Calculated properties

crystal; case; method; remark; log10 of an upper bound on the high-pressure rate constant in s⁻¹ (200 °C)
gas-phase reaction Mg(acac)2(OMe2) → Mg(acac)2 + Me2O; acac: acetylacetonato; a collision-limit estimate on CCSD(T)//PBE0-D3(BJ); not checked against measurements; 12.3